DFT results

## N on O's site in amorphous In-Ga oxide (In:Ga = 2:1), at an O site originally bonded to Ga at 1.86 Å, Ga at 1.94 Å, In at 2.26 Å
HSE06 results
remark: a learned potential made the glass; not checked against measurements, and a related check on crystals missed; a single hole may be bound too weakly; one site in one model
correlation energy U including structural relaxation: -0.83 eV

## C dangling bond (backed by three Si, a C adatom over a second-layer C) near the interface of SiO2 on the polar faces of 4H-SiC, in a-SiO$_{2}$ 0.4 Å from interface 1, the Si-face 4H-SiC(0001)/a-SiO$_{2}$ interface
HISS results
remark: one site in one model; the same calculation in HSE06 missed its lab check
U_eff (q = 0): 0.95 eV

## oxygen vacancy near the interface of silicon (001) with Si$_{2}$N$_{2}$O, 2-coordinated site (all Si) in amorphous Si$_{2}$N$_{2}$O, 2.3 Å away from interface 2
TASK results
remark: one site in one model; includes a wider rearrangement of the stack; the same calculation in HSE06 missed its lab check
U_eff (q = +1): -1.28 eV

## an O vacancy near the interface of amorphous Al2O3 on amorphous SiO2, 4.5 Å into the amorphous SiO2 from interface 2, at a site bonded to 2 Si
TASK results
remark: one site in one model; not converged with the cell's size; the same calculation in HSE06 missed its lab check
U_eff (q = +1): 0.31 eV

## N_O defect in a-In-Ga-Zn-O with a cation ratio of In:Ga:Zn = 3:1:1, in place of an O atom that was bonded to four In atoms at 2.12, 2.24, 2.34 and 2.37 Å
HISS results
remark: a learned potential made the glass; not checked against measurements, and a related check on crystals missed; a single hole may be bound too weakly; one site in one model; includes a lasting rearrangement of the glass
correlation energy U including structural relaxation: -0.73 eV

## an O dangling bond (backed by one Al) near the interface of amorphous Al2O3 on monolayer MoS2, 0.3 Å into the amorphous Al2O3 from interface 2
r2SCAN+rVV10 results
remark: one site in one model; a nearby site is lower; a lower state of another sort isn't counted; includes a wider rearrangement of the stack; the carrier is trapped on other atoms nearby; not converged with the cell's size; the same calculation in HSE06 missed its lab check
U_eff (q = 0): -0.42 eV

## amorphous Ga$_{2}$O$_{3}$ containing an O_i defect, at the position where it settles into a peroxide moiety at charge 0, one O bridging Ga atoms at 1.95 and 2.01 Å, the other bridging Ga atoms at 2.02 and 2.13 Å
DD-PBE0 results
remark: a learned potential made the glass; not checked against measurements, and a related check on crystals missed; a single hole may be bound too weakly; one site in one model
correlation energy U including structural relaxation: -0.99 eV

## substitutional nitrogen impurity (N_O) in amorphous InGaZnO$_{4}$, at an O site originally bonded to Ga at 1.92 Å, Zn at 2.00 Å, Ga at 2.11 Å, In at 2.25 Å
HISS results
remark: a learned potential made the glass; not checked against measurements, and a related check on crystals missed; a single hole may be bound too weakly; one site in one model
correlation energy U including structural relaxation: -0.10 eV

## +2 charge state of the peroxide created when holes self-trap in amorphous 3:2:1 In-Ga-Zn oxide, within a few Å of a VBM O site, initial bond lengths: O–Zn 1.90 Å, O–In 2.08 and 2.10 Å
DD-PBE0 results
remark: a learned potential made the glass; not checked against measurements, and a related check on crystals missed; a single hole may be bound too weakly; one site in one model
correlation energy U including structural relaxation: -0.56 eV

## O vacancy near the interface of HfO$_{2}$/SiO$_{2}$ on the (110) surface of Si, in amorphous HfO$_{2}$, 1.5 Å from the first SiO$_{2}$/HfO$_{2}$ interface (interface 2), site coordinated by 3 Hf
HSE06 results
remark: one site in one model; a lower structure may be missing; this method missed its lab check
U_eff (q = +1): 0.58 eV

## O at an interstitial site in amorphous In-Ga-Zn oxide (In:Ga:Zn = 1:3:6 at. ratio), at a site where it rests at charge 0 as a peroxide ion, with O bonded to Ga at 1.95 Å, Zn at 2.00 Å, Zn at 2.23 Å, and O bonded to In at 2.31 Å, In at 2.36 Å
DD-PBE0 results
remark: a learned potential made the glass; not checked against measurements, and a related check on crystals missed; a single hole may be bound too weakly; one site in one model; includes a lasting rearrangement of the glass
correlation energy U including structural relaxation: -0.88 eV

## O$_{2}$ interstitial in amorphous In-Zn oxide with a cation ratio of In:Zn = 1:1, averaged over sites bordering voids
HSE06 results
remark: a learned potential made the glass; not checked against measurements, and a related check on crystals missed; the sites that gave a value needn't be typical
correlation energy U including structural relaxation: 0.34 eV